* a bilayer of WSSe (S-W-Se from the bottom) on WSSe (Se-W-S from the bottom) sliding from AbA BcB to AbA CaC stacking, at -2% biaxial strain, sites lettered from the bottom, anions in capitals: DFT (LDA) (remark: not checked against measurements; the LDA lacks long-range dispersion) interlayer binding energy E_b 12.45 meV Å⁻²
* N_O in a-InGaZnO₄ (cooling rate 270 K/ps), on the O site with neighbors Ga (1.87 Å), Ga (1.92 Å), In (2.18 Å) and Zn (2.22 Å) in the pristine host: DFT-HSE06 (remark: a learned potential made the glass; not checked against measurements, and a related check on crystals missed; one site in one model; may include the glass's own relaxation; includes a lasting rearrangement of the glass) (+/-) transition level above the valence band 1.55 eV